DFT results

ωB97X-D3(BJ) predicts that the gas-phase reaction MoOCl4 + C6H5OH → MoO(OC6H5)Cl3 + HCl (second reactant: a molecular model of a phenolic hydroxyl; surface modeled: an oxidised carbon mask, or a resist) has a H-Cl distance (new bond in the second product) of 1.28 Å and a H-Cl Mayer bond order (new bond in the second product) of 0.99.

ωB97X-D3(BJ) predicts that the reactant complex of the gas-phase protolysis WOCl4 + (CH3)3CNH2 → WO((CH3)3CNH)Cl3 + HCl (singlet state) has a H-Cl distance (bond that the reaction forms) of 2.78 Å and a H-Cl Mayer bond order (bond that the reaction forms) of 0.00.

ωB97X-D3(BJ) gives the reactant complex of the gas-phase reaction MoCl5 + cyclo[NHSiH2NHSiH2] → Mo(cyclo[NSiH2NHSiH2])Cl4 + HCl (doublet; second reactant: a molecular model of a silazane ring of two Si; surface modeled: silicon nitride) a H-Cl distance (bond that the reaction forms) of 2.52 Å and a H-Cl Mayer bond order (bond that the reaction forms) of 0.00.

ωB97X-D3(BJ) gives the reactant complex of the gas-phase protolysis InCl3 + N2H4 → In(NH2NH)Cl2 + HCl (singlet) a H-Cl distance (bond that the reaction forms) of 2.56 Å and a H-Cl Mayer bond order (bond that the reaction forms) of 0.05.

ωB97X-D3(BJ) gives the gas-phase TS for protolytic formation of BCl₂OCHO from BCl₃ and HCOOH with release of HCl (singlet PES) a H-Cl distance (forming bond) of 1.40 Å and a H-Cl Mayer bond order (forming bond) of 0.72.

ωB97X-D3(BJ) gives the gas-phase abstraction CuCl + H → Cu + HCl a H-Cl distance (new bond in the second product) of 1.28 Å and a H-Cl Mayer bond order (new bond in the second product) of 0.99.

ωB97X-D3(BJ) gives the transition state of the gas-phase protolysis ScCl3 + HCOOH → Sc(HCOO)Cl2 + HCl (singlet path) a H-Cl distance (forming bond) of 1.36 Å and a H-Cl Mayer bond order (forming bond) of 0.79.

ωB97X-D3(BJ) predicts that the reactant complex (RC) of the silylation RhCl(CO)₂(g) + SiH₄(g) → Rh(SiH₃)(CO)₂(g) + HCl(g) (singlet state) has a H-Cl distance (bond that the reaction forms) of 2.75 Å and a H-Cl Mayer bond order (bond that the reaction forms) of 0.00.

ωB97X-D3(BJ) gives the gas-phase TS for protolytic formation of Ta(NH₂NH)Cl₄ from TaCl₅ and N₂H₄ with release of HCl (step 2 of 2 on the singlet surface) a H-Cl distance (bond that the reaction forms) of 1.67 Å and a H-Cl Mayer bond order (bond that the reaction forms) of 0.48.

ωB97X-D3(BJ) gives the transition state of the gas-phase silylation TiCpCl3 + SiH4 → Ti(SiH3)CpCl2 + HCl (singlet PES) a H-Cl distance (forming bond) of 1.36 Å and a H-Cl Mayer bond order (forming bond) of 0.71.

ωB97X-D3(BJ) predicts that the transition state of the gas-phase reaction HfCp2Cl2 + SiF(OH)(OSiH3)2 → Hf(OSiF(OSiH3)2)Cp2Cl + HCl (singlet path; second reactant: a molecular model of a silanol beside a fluoride; surface modeled: silica) has a H-Cl distance (forming bond) of 1.64 Å and a H-Cl Mayer bond order (forming bond) of 0.44.

ωB97X-D3(BJ) predicts that the transition state of the gas-phase reaction WCl5 + HOSiH2OSiH2OH → W(OSiH2OSiH2OH)Cl4 + HCl (doublet path; second reactant: a molecular model of a pair of neighbouring silanols; surface modeled: silica) has a H-Cl distance (forming bond) of 1.48 Å and a H-Cl Mayer bond order (forming bond) of 0.60.

ωB97X-D3(BJ) gives the reactant complex of the gas-phase protolysis MoCl5 + HN(CH3)2 → Mo(N(CH3)2)Cl4 + HCl (doublet) a H-Cl distance (bond that the reaction forms) of 2.51 Å and a H-Cl Mayer bond order (bond that the reaction forms) of 0.00.

ωB97X-D3(BJ) predicts that the gas-phase encounter complex of HfCl₄ and C₆H₅OH leading to Hf(OC₆H₅)Cl₃ and HCl (singlet; second reactant: a molecular model of a phenolic hydroxyl; surface modeled: an oxidised carbon mask, or a resist) has a H-Cl distance (bond that the reaction forms) of 2.51 Å and a H-Cl Mayer bond order (bond that the reaction forms) of 0.03.

ωB97X-D3(BJ) predicts that the transition state of the gas-phase addition MoO2F2 + HCl → MoO(OH)ClF2 (singlet path) has a H-Cl distance (breaking bond) of 1.62 Å, a H-Cl Mayer bond order (breaking bond) of 0.43, a Mo-Cl distance (forming bond) of 2.70 Å, a Mo-Cl Mayer bond order (forming bond) of 0.55, a H-O distance (forming bond) of 1.18 Å and a H-O Mayer bond order (forming bond) of 0.48.

ωB97X-D3(BJ) predicts that the reactant complex of the gas-phase silylation RhCl(CO)2 + SiH2Cl2 → Rh(SiHCl2)(CO)2 + HCl (singlet) has a H-Cl distance (bond that the reaction forms) of 2.76 Å and a H-Cl Mayer bond order (bond that the reaction forms) of 0.00.

ωB97X-D3(BJ) gives the reactant complex of the gas-phase protolysis MoO2Cl2 + CH3CH(CH3)OH → MoO2(CH3CH(CH3)O)Cl + HCl (singlet state) a H-Cl distance (bond that the reaction forms) of 2.41 Å and a H-Cl Mayer bond order (bond that the reaction forms) of 0.03.

ωB97X-D3(BJ) predicts that the transition state of the gas-phase protolysis WO2Cl2 + HCOOH → WO2(HCOO)Cl + HCl (singlet path) has a H-Cl distance (forming bond) of 1.30 Å and a H-Cl Mayer bond order (forming bond) of 0.92.

ωB97X-D3(BJ) gives the gas-phase TS for protolytic formation of SiCl₃NHNH₂ from SiCl₄ and N₂H₄ with release of HCl (singlet PES) a H-Cl distance (forming bond) of 1.80 Å and a H-Cl Mayer bond order (forming bond) of 0.34.

ωB97X-D3(BJ) predicts that the reactant complex of the gas-phase protolysis WO2Cl2 + CH3OH → WO2(CH3O)Cl + HCl (singlet) has a H-Cl distance (bond that the reaction forms) of 2.57 Å and a H-Cl Mayer bond order (bond that the reaction forms) of 0.02.

ωB97X-D3(BJ) gives the encounter complex in the gas-phase protolytic reaction of RhCl(CO)₂ with N₂H₄ yielding Rh(NH₂NH)(CO)₂ and HCl (singlet state) a H-Cl distance (bond that the reaction forms) of 2.62 Å and a H-Cl Mayer bond order (bond that the reaction forms) of 0.05.

ωB97X-D3(BJ) predicts that the gas-phase encounter complex of MoCl₅ and HOSiH₂OSiH₂OH leading to Mo(OSiH₂OSiH₂OH)Cl₄ and HCl (doublet; second reactant: a molecular model of a pair of neighbouring silanols; surface modeled: silica) has a H-Cl distance (bond that the reaction forms) of 2.60 Å and a H-Cl Mayer bond order (bond that the reaction forms) of 0.00.

ωB97X-D3(BJ) predicts that the transition state of the gas-phase protolysis MoO2Cl2 + HN(CH3)2 → MoO2(N(CH3)2)Cl + HCl (singlet PES) has a H-Cl distance (forming bond) of 1.44 Å and a H-Cl Mayer bond order (forming bond) of 0.70.

ωB97X-D3(BJ) predicts that the TS of WCl₅(g) + SiF(OH)(OSiH₃)₂(g) → W(OSiF(OSiH₃)₂)Cl₄(g) + HCl(g) (doublet path; second reactant: a molecular model of a silanol beside a fluoride; surface modeled: silica) has a H-Cl distance (forming bond) of 1.48 Å and a H-Cl Mayer bond order (forming bond) of 0.60.

ωB97X-D3(BJ) predicts that the reaction of CrO₂Cl₂ with SiH₄ to form CrO₂(SiH₃)Cl and HCl in the gas phase has a H-Cl distance (new bond in the second product) of 1.28 Å and a H-Cl Mayer bond order (new bond in the second product) of 0.99.

ωB97X-D3(BJ) gives the gas-phase reaction HCl + SiH(NH2)3 → H2 + SiCl(NH2)3 (second reactant: a molecular model of a hydride on nitride; surface modeled: silicon nitride) a H-Cl distance (reacting bond in the first reactant) of 1.28 Å, a H-Cl Mayer bond order (reacting bond in the first reactant) of 0.99, a Si-H distance (reacting bond in the second reactant) of 1.49 Å, a Si-H Mayer bond order (reacting bond in the second reactant) of 0.95 and a Hirshfeld charge on the Si in the second reactant of 0.42 e.

ωB97X-D3(BJ) gives the first-order saddle point along the gas-phase silylation pathway from RhCl(PF₃)₂ + SiH₂Cl₂ to Rh(SiHCl₂)(PF₃)₂ + HCl (step 1 of 2 on the singlet surface) a H-Cl distance (bond that the reaction forms) of 2.81 Å and a H-Cl Mayer bond order (bond that the reaction forms) of 0.00.

ωB97X-D3(BJ) predicts that the gas-phase reaction MoOCl4 + Si(OH)(CH3)(OSiH3)2 → MoO(OSi(CH3)(OSiH3)2)Cl3 + HCl (second reactant: a molecular model of a silanol beside a methyl; surface modeled: a low-k organosilicate) has a H-Cl distance (new bond in the second product) of 1.28 Å and a H-Cl Mayer bond order (new bond in the second product) of 0.99.

ωB97X-D3(BJ) predicts that the reaction of RuCl₄ with SiH₄ to form Ru(SiH₃)Cl₃ and HCl in the gas phase has a H-Cl distance (new bond in the second product) of 1.28 Å and a H-Cl Mayer bond order (new bond in the second product) of 0.99.

ωB97X-D3(BJ) predicts that the encounter complex in the gas-phase protolytic reaction of NiCl₂ with HCOOH yielding Ni(HCOO)Cl and HCl (triplet state) has a H-Cl distance (bond that the reaction forms) of 2.01 Å and a H-Cl Mayer bond order (bond that the reaction forms) of 0.18.

ωB97X-D3(BJ) gives the TS of MoCl₅(g) + SiF(OH)(OSiH₃)₂(g) → Mo(OSiF(OSiH₃)₂)Cl₄(g) + HCl(g) (doublet path; second reactant: a molecular model of a silanol beside a fluoride; surface modeled: silica) a H-Cl distance (forming bond) of 1.48 Å and a H-Cl Mayer bond order (forming bond) of 0.60.

ωB97X-D3(BJ) gives the gas-phase TS for protolytic formation of Sn(CH₃O)Cl₃ from SnCl₄ and CH₃OH with release of HCl (singlet PES) a H-Cl distance (forming bond) of 1.44 Å and a H-Cl Mayer bond order (forming bond) of 0.67.